Simulation summary

BaAgSi [Immm, #71] by r2SCAN → distance between nearest silicon atoms 2.33 Å, distance between the nearest silver and silicon atoms 2.56 Å, distance between the nearest barium and silver atoms 3.47 Å
NiS3O9 [Cc, #9] by r2SCAN+U → elastic stiffness C46 -1.3 GPa